First-principles data

When GaAs, doped with 10^18.1 cm⁻³ Be, grown at 600 °C with anion share 0.42 is calculated with HSE (33% exact exchange) defect energies in mass action, the log10 of the hole concentration in cm⁻³ is 18.07 and the dopant supersaturation is -0.425 eV. When the 4H polytype of SiC containing 10^18.8 Al dopant atoms/cm³ after growth at 1700 °C in a 10^−1 bar hydrogen ambient with anion share 0.5 is calculated with our DFT code (r2SCAN) (remark: hydrogen from H2 or its compound with the anion, whichever gives it the lower chemical potential), the log10 of the hole concentration in cm⁻³ is 18.08, the acceptor depth is 0.160 eV, the log₁₀ of the charge carried by compensating defects in e per cm³ is 12.91 and the dopant supersaturation is -0.964 eV. When 10^17 cm⁻³ P-doped ZnTe from growth at 700 °C and anion share 0.5 is calculated with HSE (33% exact exchange) defect energies in mass action, the log10 of the hole concentration in cm⁻³ is 16.96 and the dopant supersaturation is -0.585 eV. When sodium-doped SnSe with a dopant concentration of 10^18.1 cm⁻³, annealed at 350 °C after growth at 500 °C, an anion share of 1 and a hydrogen partial pressure of 10^−4 bar is calculated with VASP (PBEsol with hybrid band edges), the log10 of the hole concentration in cm⁻³ is 19.03, the log₁₀ of the charge carried by compensating defects in e per cm³ is 14.04, the log₁₀ of the solubility C$_{sol}$ in cm⁻³ is 20.05 and the dopant supersaturation is -0.471 eV. We ran VASP (PBEsol with hybrid band edges) on the 4H polytype of SiC containing 10^19.45 B dopant atoms/cm³ after growth at 2200 °C in a 10^−1 bar hydrogen ambient with anion share 1 (remark: hydrogen from H2 or its compound with the anion, whichever gives it the lower chemical potential) and found that its log10 of the hole concentration in cm⁻³ is 16.85, its log₁₀ of the charge carried by compensating defects in e per cm³ is 16.99 and its dopant supersaturation is -0.182 eV. When 1000 °C-grown CdTe + 50% ZnTe alloy (anion share 0.7, Na dopant at 10^18.2 atoms/cm³) is calculated with VASP (PBEsol with hybrid band edges), the log10 of the hole concentration in cm⁻³ is 17.30, the acceptor depth is 0.0472 eV, the log₁₀ of the charge carried by compensating defects in e per cm³ is 17.9 and the dopant supersaturation is -0.351 eV. When Si, doped with 10^17.5 cm⁻³ Ga, grown at 720 °C is calculated with VASP (PBEsol with hybrid band edges), the log10 of the hole concentration in cm⁻³ is 17.44 and the acceptor depth is 0.0431 eV. When CuScO$_{2}$ grown at 1100 °C (anion share 0.5, Cu share 1) with Mg at a doping level of 10^20.3 cm⁻³ is calculated with VASP (PBEsol with hybrid band edges), the log10 of the hole concentration in cm⁻³ is 18.64, the log₁₀ of the solubility C$_{sol}$ in cm⁻³ is 20.64 and the dopant supersaturation is -0.174 eV.